DFT results

acetylacetone (enol) adsorbed on amorphous SiO2 with 4.1 F per nm², coverage 0.69 per nm², intact; r²SCAN+rVV10 (remark: not checked against measurements; one small patch, and a learned potential made the glass; the surface is metastable, as it has a lower form); adsorption energy (negative if bound) -0.78 eV